DFT results

compound & system & functional & remark & E(+1/0) − E_v, m-HfO2 [eV] \\
\hline
an O vacancy with added H near the interface of monoclinic HfO2(001) on amorphous SiO2 & 5.9 Å into the monoclinic HfO2 from interface 1 & HSE06 hybrid DFT & one site in one model; a metastable level; this method missed its lab check & 5.25 \\